First-principles data

Within DFT-PBEsol, Al2ScYN4 (I-4m2) (remark: doubtful) is found to have an electron effective mass of 0.35 m_e.
Zn2SeS (P-4m2) was studied in PBEsol+U+D4, where its electron effective mass equals 0.13 m_e.
Mg2GeO4 (C2/m) was studied in DFT-HSE06, where its electron effective mass equals 0.34 m_e.
NaC9H7O7 (P-1) (uniaxial [001] strain of -0.5%) was studied in DFT-PBEsol (remark: doubtful: two programs disagree under PBEsol), where its electron effective mass equals 6.66 m_e.
Within AM05, AgK5O2Te (P4/mmm) is found to have an electron effective mass of 0.53 m_e.
NiZnC4N4 (P42/mcm) (at 3 GPa) was studied in DFT-PBEsol, where its electron effective mass equals 1.68 m_e.
MgTiS3 (C2/c) was studied in SCAN (remark: doubtful), where its electron effective mass equals 2.05 m_e.
Ga4BP5 (R3m) was studied in DFT-r2SCAN, where its electron effective mass equals 0.23 m_e.
MgZn3Se3Te (Amm2) was studied in DFT-HSE06, where its electron effective mass equals 0.15 m_e.
α-N (Pa-3) was studied in HSE06+D3(BJ), where its electron effective mass equals 1.55 m_e.
Within DFT-HSE06, NbBiSn2O6 (R3) (uniaxial [11-20] strain of +4.5%) is found to have an electron effective mass of 1.02 m_e.
Within optB88-vdW, SnCd4SiO8 (P2/m) (P = 3 GPa) is found to have an electron effective mass of 0.15 m_e.
TeO2 (C2/c) was studied in DFT (LDA), where its electron effective mass equals 0.44 m_e.
Within r2SCAN+D3(BJ), Mo3S3Se2Te (Cm) (remark: doubtful) is found to have an electron effective mass of 0.65 m_e.
AgKO2 (Pmmm) (biaxially strained by -3% in the (001) plane) was studied in SCAN, where its electron effective mass equals 0.74 m_e.
Within DFT-r2SCAN, Hf2SnBaO6 (Pmm2) is found to have an electron effective mass of 0.90 m_e.
Within r2SCAN+D3(BJ), C8H6Se2 (P21/c) (on the lattice of C8H6S2) (remark: doubtful) is found to have an electron effective mass of 1.91 m_e.
Within DFT-r2SCAN, HgMgGe2P4 (I-4) (uniaxial [001] strain of +1.2%) is found to have an electron effective mass of 0.12 m_e.
Within r2SCAN+SOC, SnPbS2 (Amm2) (remark: doubtful) is found to have an electron effective mass of 0.23 m_e.
Within rSCAN, MgSe2 (Pa-3) (at the lattice parameters of MgTe2) is found to have an electron effective mass of 0.67 m_e.
Within vdW-DF-cx, C24H20ClNO2Se2 (P-1) (remark: doubtful) is found to have an electron effective mass of 6.71 m_e.
Sn3SiS4Se4 (P2/m) (biaxially strained by +1.5% in the (100) plane) was studied in r2SCAN+D3(BJ), where its electron effective mass equals 0.38 m_e.
Within DFT-HSE06, Na2H4InO4F (P4/nmm) is found to have an electron effective mass of 0.54 m_e.
Cs2Hg2Te3 (C2/m) was studied in WC (remark: doubtful), where its electron effective mass equals 0.14 m_e.
SnMgN2O8 (C2/m) was studied in r2SCAN-L, where its electron effective mass equals 0.47 m_e.
Within rSCAN, AlNaSiO4 (I-4) is found to have an electron effective mass of 0.49 m_e.
Within r2SCAN+D4, C4H6N4O3S2 (P-1) (biaxially strained by -1.5% in the (100) plane) (remark: doubtful) is found to have an electron effective mass of 3.47 m_e.
C8H10BrNO (P-1) was studied in r2SCAN+D3(BJ)-ATM, where its electron effective mass equals 2.85 m_e.
Within DFT-HSE06, AuAgSrSiTe3Se (P1) is found to have an electron effective mass of 0.43 m_e.
Within r2SCAN+rVV10, Li2TeS4 (I-42m) is found to have an electron effective mass of 1.26 m_e.
Within HSE12s+SOC, urea phase IV (CH4N2O) is found to have an electron effective mass of 0.87 m_e.
TaAg3S3Te (R3m) was studied in DFT-r2SCAN, where its electron effective mass equals 1.23 m_e.